At the r2SCAN+rVV10 level, a rock-salt SrO(100) slab (space group #225) shows an ionization potential (IP) of 3.78 eV.

According to r2SCAN+rVV10, the (0001) surface of Ba2TeI2 (space group P-3m1) has an ionization potential (IP) of 6.53 eV.

According to r2SCAN+rVV10, the (001) surface of YHSe (space group P4/nmm) has an ionization potential (IP) of 5.85 eV.

At the r2SCAN+rVV10 level, the (010) facet of gudmundite (FeSbS) (no spin) shows an ionization potential (IP) of 4.88 eV.

At the r²SCAN level, the (101̄0) facet of terbium copper tin sulfide (Tb₃CuSnS₇) (space group #173) (remark: 4f levels left out) shows an ionization potential (IP) of 5.80 eV.

At the r2SCAN+rVV10 level, a CuBS₂(110) slab (space group #122) shows an ionization potential (IP) of 5.57 eV.